Within r2SCAN, Ba2Au4InSi3 (space group P-4m2) is found to have a K_0 of 80 GPa.
SrCaN4 (space group C2) was studied in r2SCAN, where its K_0 equals 68 GPa.
Within r2SCAN+U, K2Mn(SO4)2·2H2O (space group P-1) is found to have a K_0 of 37 GPa.
Within r2SCAN, YMo2Ge2C (space group P4/mmm) is found to have a K_0 of 173 GPa.
Within r2SCAN, Ta2CrFe (space group P4/mmm) is found to have a K_0 of 228 GPa.
Within r2SCAN+rVV10, GaZr4Se8 (space group R-3m) is found to have a K_0 of 28 GPa.
Rh5ZnAl4 (space group P4/mmm) was studied in r2SCAN, where its K_0 equals 211 GPa.
Within r2SCAN, Mn3Fe (space group P4/mmm) is found to have a K_0 of 89 GPa.
Within r2SCAN, NiZr2N2 (space group I4/mmm) is found to have a K_0 of 240 GPa.
Within r2SCAN, Ba3Cu2Al9 (space group Immm) is found to have a K_0 of 49 GPa.
Within r2SCAN, Ta4Nb4V (space group I4/mmm) is found to have a K_0 of 179 GPa.
Within r2SCAN, La4Ga3Ge (space group Pmm2) is found to have a K_0 of 53 GPa.